[PBEsol] Cd2SnS3 (Immm): energy of formation = -0.52 eV per atom
[PBEsol] Zr2CoNiSi2 (C2/m), [100] axis strained uniaxially by -0.75%: volume = 14.4 Å³ per atom
[SG4] ZnIn2GeAs4 (I-42m), lattice parameters set to ZnIn2SnAs4 values: shear modulus (Hill average) = 29.05 GPa, Young's modulus (Hill average) = 72.43 GPa, elastic constant C11 = 73.55 GPa, elastic constant C12 = 33.78 GPa, elastic constant C13 = 34.54 GPa, elastic constant C33 = 76.19 GPa
[r2SCAN] CsSr2BiO5 (Immm), lattice parameters set to RbSr2BiO5 values: computed smallest direct gap = 1.812 eV
[TPSSh] MgPb3S4 (C2/m), under biaxial strain of +2% in the (001) plane: computed band gap = 1.41 eV
[MACE-MPA-0 (machine-learned potential)] YHfPt6 (Cmmm), P4/mmm-ordered: volume = 17.0 Å³ per atom
[HSE06] Mg3MoN4 (Pmn2_1), under biaxial strain of +1.5% in the (010) plane: mean electron mass = 2.23 electron masses
[QSGW] Ag2HfWO6 (Fm-3m): computed smallest direct gap = 3.683 eV
[HISS] Zr3SiN (Cmcm): density of states within about 0.2 eV of the Fermi level = 0.347 states/eV per atom
[HSE06] NiZnC4N4 (P42/mcm), at 9 GPa: density = 2.681 g/cm³, mean distance to the nearest neighbour = 1.290 Å, shortest distance from Ni to its first shell of neighbours = 1.798 Å, longest distance from Ni to its first shell of neighbours = 1.798 Å, change in volume = -22.86 %
[rSCAN] Cd3HgS2Te2 (Pm): computed band gap = 0.16 eV
[EAM (force field)] TiCo2Al2 (R3m), [0001] axis strained uniaxially by -1% (remark: doubtful: it relaxed to a cell whose proportions differ from the given one's by over 8%): volume = 14.5 Å³ per atom